DFT results

compound & space group & system & method & thermoelectric power for 10¹⁹ electrons/cm³ at 900 K in the DOS scattering model [μV/K] & Seebeck coefficient α at nh = 10¹⁹ cm⁻³ and T = 900 K with relaxation time τ ∝ 1/DOS [μV/K] \\
\hline
Hf2Ba3O7 & I4/mmm & temperature: 900, bands: hse06, doping: 19 & Boltzmann transport with scattering in proportion to the density of states (r²SCAN's bands fitted to HSE06's, with spin-orbit coupling) & -426 & 640 \\